PET-MAD-S 1.6 (machine-learned potential) gives cubic silicon nitride an energy difference ΔE with respect to the P31c phase of 159.4 meV atom⁻¹.